First-principles data

| compound | system | method | remark | ionic polarization calculated from formal charges [μC/cm²] |
|---|---|---|---|---|
| perovskite SrTiO3 | (110) film clamped to the lattice of LaNiO3, space group Imm2, pseudocubic axes a ≤ b | r²SCAN+rVV10 | not checked against measurements; functionals disagree on whether it's polar; the cell is polar, so this may be a frozen ferroelectric's response; omits the quantum motion that keeps real SrTiO3 non-polar | 3.0 |
| anatase cell of 12 TiO2 units in which yttrium replaces 2 of the titanium atoms and 1 oxygen atom is missing | lowest arrangement found, stress-free, space group P1, the ideal anatase cell's axes a ≤ b | LDA | not checked against measurements; the cell is polar, so this may be a frozen ferroelectric's response; includes local shifts around the defects | 1.2 |
| (La, Ga) co-substituted perovskite SrTiO3 (4 La on Sr sites and 4 Ga on Ti sites per 8 formula units) | one quasi-random cell, stress-free, space group P1, pseudocubic axes a ≤ b ≤ c | LDA | not checked against measurements; the cell is polar, so this may be a frozen ferroelectric's response; omits the quantum motion that keeps real SrTiO3 non-polar; includes local shifts around the defects | 1.8 |
| Bi/Li-substituted SrTiO3 in the perovskite structure (1 Sr-site Bi and 1 Sr-site Li per 8 f.u.) | lowest arrangement found, stress-free, space group Pmm2, pseudocubic axes a ≤ b ≤ c | LDA | not checked against measurements; the cell is polar, so this may be a frozen ferroelectric's response; its symmetry isn't settled; omits the quantum motion that keeps real SrTiO3 non-polar; includes local shifts around the defects | 33.1 |
| rutile TiO2 codoped with 1 Al_Ti and 1 Ta_Ti per 8 f.u. | lowest arrangement found, (110) film at -2% biaxial strain, space group Cm, the ideal rutile cell's axes a ≤ b | PBEsol | not checked against measurements; for one orientation of the dopants; the cell is polar, so this may be a frozen ferroelectric's response; undoped rutile TiO2 comes out much too soft; includes local shifts around the defects | 4.7 |
| (La, Ga) co-substituted perovskite SrTiO3 (1 La on Sr sites and 1 Ga on Ti sites per 8 formula units) | one quasi-random cell, stress-free, space group P1, pseudocubic axes a ≤ b ≤ c | PBEsol | not checked against measurements; functionals disagree on how polar it is; the cell is polar, so this may be a frozen ferroelectric's response; omits the quantum motion that keeps real SrTiO3 non-polar; includes local shifts around the defects | 4.9 |
| rutile TiO2/SnO2 (110) superlattice | 1 and 1 cation planes in turn, stress-free, space group Pm, the ideal rutile cell's axes a ≤ b | PBEsol | not checked against measurements; the cell is polar, so this may be a frozen ferroelectric's response; undoped rutile TiO2 comes out much too soft | 18.7 |
| anatase-type TiO2 with Ti-site co-doping by 1 La and 1 Ta per 16 formula units | lowest arrangement found, stress-free, space group C2, the ideal anatase cell's axes a ≤ b | r²SCAN+rVV10 | not checked against measurements; the cell is polar, so this may be a frozen ferroelectric's response; includes local shifts around the defects | 3.4 |
| perovskite KNbO3 | (001) film at -1% biaxial strain, space group Cm, pseudocubic axes a ≤ b | r²SCAN+rVV10 | not checked against measurements; functionals give different space groups; the cell is polar, so this may be a frozen ferroelectric's response | 25.8 |
| rutile TiO2 codoped with 1 Al_Ti and 1 Sb_Ti per 16 f.u. | lowest arrangement found, stress-free, space group Fmm2, the ideal rutile cell's axes a ≤ b | r²SCAN+rVV10 | not checked against measurements; the cell is polar, so this may be a frozen ferroelectric's response; undoped rutile TiO2 comes out much too soft; includes local shifts around the defects | 1.4 |
| rutile TiO2 with 1 B for Ti and 1 Ta for Ti in 8 formula units | lowest arrangement found, stress-free, space group P1, the ideal rutile cell's axes a ≤ b | PBEsol | not checked against measurements; the cell is polar, so this may be a frozen ferroelectric's response; undoped rutile TiO2 comes out much too soft; includes local shifts around the defects | 24.2 |
| coherent, periodic (111) multilayer of perovskite-phase SrTiO3 and CaZrO3 | 1 and 1 cation planes in turn, stress-free, space group Pc, pseudocubic axes a ≤ b ≤ c | PBEsol | not checked against measurements; the cell is polar, so this may be a frozen ferroelectric's response; omits the quantum motion that keeps real SrTiO3 non-polar | 3.2 |
| La/Li-substituted SrTiO3 in the perovskite structure (1 Sr-site La and 1 Sr-site Li per 8 f.u.) | lowest arrangement found, stress-free, space group Amm2, pseudocubic axes a ≤ b ≤ c | r²SCAN+rVV10 | not checked against measurements; the cell is polar, so this may be a frozen ferroelectric's response; omits the quantum motion that keeps real SrTiO3 non-polar; includes local shifts around the defects | 22.7 |
| rutile TiO2/HfO2 (100) superlattice | 2 and 1 cation planes in turn, stress-free, space group Pnn2, the ideal rutile cell's axes | LDA | not checked against measurements; the rutile cell can't hold a distortion that may lower it; the cell is polar, so this may be a frozen ferroelectric's response; undoped rutile TiO2 comes out much too soft | 17.2 |
| perovskite BaTiO3 with 3 Ti replaced by Sn in a supercell of 8 formula units | one quasi-random cell, stress-free, space group Cm, pseudocubic axes a ≤ b ≤ c | LDA | not checked against measurements; the cell is polar, so this may be a frozen ferroelectric's response; includes local shifts around the defects | 11.8 |
| rutile TiO2 | (100) film strained 25% of the way to the lattice of RuO2, space group Pnnm, the ideal rutile cell's axes | LDA | not checked against measurements; functionals disagree on whether it's polar; undoped rutile TiO2 comes out much too soft | 0.0 |
| rutile TiO2 with 4 Sn for Ti in 8 formula units | one quasi-random cell, stress-free, space group Cm, the ideal rutile cell's axes a ≤ b | r²SCAN+rVV10 | not checked against measurements; the cell is polar, so this may be a frozen ferroelectric's response; undoped rutile TiO2 comes out much too soft; includes local shifts around the defects | 6.1 |
| rutile-phase TiO2 doped substitutionally with 1 In in place of Ti and interstitially with 1 Li per 8 formula units | lowest arrangement found, stress-free, space group P1, the ideal rutile cell's axes a ≤ b | LDA | not checked against measurements; functionals disagree on how polar it is; the cell is polar, so this may be a frozen ferroelectric's response; undoped rutile TiO2 comes out much too soft; includes local shifts around the defects | 3.5 |
| rutile TiO2 codoped with 2 Sc_Ti and 1 Mo_Ti per 8 f.u. | lowest arrangement found, stress-free, space group Imm2, the ideal rutile cell's axes a ≤ b | LDA | not checked against measurements; the cell is polar, so this may be a frozen ferroelectric's response; undoped rutile TiO2 comes out much too soft; includes local shifts around the defects | 14.6 |
| TiO2 in the rutile structure with Mg on 1 of the Ti sites and 1 O site left vacant in 8 formula units | lowest arrangement found, (101) film clamped to the lattice of MoO2, space group P1, the ideal rutile cell's axes | LDA | not checked against measurements; for one orientation of the dopants; the cell is polar, so this may be a frozen ferroelectric's response; undoped rutile TiO2 comes out much too soft; includes local shifts around the defects | 15.3 |
| In/Nb-substituted SrTiO3 in the perovskite structure (1 Ti-site In and 1 Ti-site Nb per 4 f.u.) | lowest arrangement found, stress-free, space group P1, pseudocubic axes a ≤ b ≤ c | PBEsol | not checked against measurements; functionals disagree on how polar it is; the cell is polar, so this may be a frozen ferroelectric's response; omits the quantum motion that keeps real SrTiO3 non-polar; includes local shifts around the defects | 13.3 |
| rutile TiO2 with 2 La for Ti and 1 Mo for Ti in 8 formula units | lowest arrangement found, stress-free, space group P1, the ideal rutile cell's axes a ≤ b | LDA | not checked against measurements; the rutile cell is partly reconstructed; the cell is polar, so this may be a frozen ferroelectric's response; undoped rutile TiO2 comes out much too soft; includes local shifts around the defects | 31.3 |
| perovskite-type SrTiO3 | (001) film at +1% biaxial strain, space group Ima2, pseudocubic axes a ≤ b | LDA | not checked against measurements; the cell is polar, so this may be a frozen ferroelectric's response; its symmetry isn't settled; omits the quantum motion that keeps real SrTiO3 non-polar | 14.5 |
| perovskite SrTiO3 with 6 Hf for Ti in 8 formula units | one quasi-random cell, stress-free, space group P21, pseudocubic axes a ≤ b ≤ c | LDA | not checked against measurements; the cell is polar, so this may be a frozen ferroelectric's response; omits the quantum motion that keeps real SrTiO3 non-polar; includes local shifts around the defects | 5.4 |